DFT results

An In atom (bonded to 5 O; 2.60 Å from the defect) at an O vacancy holding two H (charge 0; as two H on metals; the missing O was bonded to 2 Ga and 2 Zn; nearest metals Ga at 1.8 Å, Zn at 2.1 Å, Ga at 2.7 Å, Zn at 2.7 Å and Zn at 3.6 Å) in InGaZnO4 (amorphous, low density, 5.24 g/cm³) was studied in DFT-r2SCAN (remark: such values missed their lab check, which had only other elements; a learned potential made the glass; includes a lasting rearrangement of the glass; the sign means little, as η is near 1), where its quadrupole coupling C_Q of ¹¹⁵In equals 234 MHz and its field-gradient asymmetry η equals 0.93.